Crystal, Space group, Theory, Interchain binding energy [meV/Å]
orthorhombic bromine monochloride, "Cmcm, no. 63", r²SCAN+D4, 64